Simulation summary

formula & space group & case & functional & remark & work function [eV] \\
\hline
V4Cr & R-3m & (10-11) surface, 3.4 Å film & DFT (PBEsol) & - & 3.8 \\
TaPtZn$_{2}$ & P4mm & (110) face, 8.0-Å-thick slab & hybrid DFT (HSE06) & - & 4.5 \\
Zr$_{3}$Au & P4/mmm & (110) face, 4.5-Å-thick slab & hybrid DFT (HSE06) & - & 4.0 \\
BaZnBiSb & I4/mmm & (100) surface, 6.8 Å film & DFT (r2SCAN) & - & 3.8 \\
Ru$_{5}$Ni$_{3}$ & P-6m2 & (11-20) face, 4.0-Å-thick slab & DFT (r2SCAN) & - & 4.4 \\
MnPd$_{4}$Cu$_{4}$ & - & (110) slab, thickness ≈ 11 Å, indices referred to the ordered cell, Au substituted for the outermost Cu & vdW-DF2 & - & 5.4 \\
Sc$_{3}$Ga & - & (10-10) slab, about 11 Å thick, with magnesium in place of the outermost scandium & hybrid DFT (HSE06) & - & 3.4 \\
TaPd$_{3}$ & P6$_{3}$/mmc & (10-10) face, 14.2-Å-thick slab & DFT (r2SCAN) & - & 4.8 \\
AgZn$_{4}$ & Immm & (001) face, 13.6-Å-thick slab & DFT (r2SCAN) & - & 4.1 \\
Hf2Ta2C3 & R3m & (11-20) surface, 6.4 Å film & hybrid DFT (HSE06) & - & 3.4 \\
ScV2Ga4 & I4/mmm & (101) surface, 4.0 Å film & hybrid DFT (HSE06) & - & 4.6 \\
InSn$_{2}$Sb & I-42d & (110) face, 9.3-Å-thick slab & hybrid DFT (HSE06) & doubtful: the k-mesh, or the interpolation on it, may be too coarse & 4.1 \\
CoV & Pm-3m & (110) face, 12.1-Å-thick slab & DFT (PBEsol) & - & 4.6 \\
TiCoPtGa & - & (100) slab, about 10 Å thick, with lead in place of the outermost gallium & HISS & - & 4.4 \\
LaNiAs$_{2}$ & P4/nmm & (100) face, 4.0-Å-thick slab & mBEEF & - & 4.4 \\
CaIn$_{2}$Ga$_{2}$ & I4/mmm & (100) face, 4.6-Å-thick slab & DFT (PBEsol) & - & 4.1 \\